First-principles data

ScZrCoZn (P4mm) | PBEsol | net magnetic moment μ: 0.11 μB per atom
Fe6Ga3Al2V (Immm) | TASK (remark: doubtful) | net magnetic moment μ: 0.98 μB per atom
MgMnNi4Au2N2 (I4/mmm), -3% (100) biaxial strain | r²SCAN+rVV10 (remark: not the ground state) | net magnetic moment μ: 0.38 μB per atom
MnRhPtGa (F-43m) | HSE06 | net magnetic moment μ: 1.28 μB per atom
YMn2Al2C (P4/mmm) | LDA | net magnetic moment μ: 0.27 μB per atom
Co2IrZn (P4/mmm) | PBEsol | net magnetic moment μ: 0.92 μB per atom
Sc4IrAu (P4/mmm) | PBEsol+SOC (remark: doubtful: a missing or small moment may come from starting with too little spin, or none) | net magnetic moment μ: 0.00 μB per atom
Mn2FeB2 (Cmmm) | r2SCAN | net magnetic moment μ: 1.34 μB per atom
Na2LiFe3O6 (C2/m) | HSE06 | net magnetic moment μ: 1.25 μB per atom
W2Ti3C5 (P-6m2) | HSE06 | net magnetic moment μ: 0.05 μB per atom
YGdAl4 (F-43m) | AM05+U | net magnetic moment μ: 1.26 μB per atom
Co7Al2 (P-3m1) | HSE06 | net magnetic moment μ: 1.43 μB per atom
Rb2CrH5 (P4/mmm) | optPBE-vdW (remark: not the ground state) | net magnetic moment μ: 0.38 μB per atom
BaIrGeO6 (P312) | mBEEF (remark: not the ground state) | net magnetic moment μ: 0.31 μB per atom
CaFeOS (P21) | PBE0 | net magnetic moment μ: 0.00 μB per atom
Mn2InGe (P4/mmm) | PBEsol | net magnetic moment μ: 0.94 μB per atom
MnCo2Sn3 (Cmmm), +1% (100) biaxial strain | r2SCAN | net magnetic moment μ: 0.97 μB per atom
Cu2PtNi (Pmmm), at the lattice parameters of Ru2PtNi | r2SCAN | net magnetic moment μ: 0.23 μB per atom
Fe3Ga (Immm), +2% [010] uniaxial strain, lateral dimensions fixed | PBEsol | net magnetic moment μ: 1.67 μB per atom
MnPtNi4 (P2/m) | r²SCAN+rVV10 | net magnetic moment μ: 1.16 μB per atom
Ru2Co2Ni (P2/m), -3% equibiaxial strain in (001), other strain components zero | r2SCAN | net magnetic moment μ: 0.89 μB per atom
Pt8NiPd (P4/m), +0.8% (001) biaxial strain | PBEsol | net magnetic moment μ: 0.15 μB per atom
Mn2CoSi (F-43m), on the lattice of Mn2RuSi | LDA (remark: doubtful: a control may not isolate what it is meant to, or may not be quite as described) | net magnetic moment μ: 0.75 μB per atom
Pb2FeO2F2 (I4/mmm) | LDA+U | net magnetic moment μ: 0.57 μB per atom